First-principles data

a single Ni adatom on TiN(111), with a full layer of NH in the places of the next N
functional: r2SCAN+rVV10
remark: an idealized termination
d(ad–N), shortest, most stable site: 1.87 angstrom
vertical distance above the outermost atom of the clean surface, at the minimum-energy site: -0.40 angstrom
Bader charge in the ground-state adsorption site: 0.43 e
abs(μ_spin) on the adatom (Hirshfeld, lowest site): 0.00 μ_B